* L12 AuCu3, In_{Cu}, 8.33% In: r2SCAN mean distance from the doped site to its 12 nearest neighbours 2.747 Å, change in volume per atom 4.847 %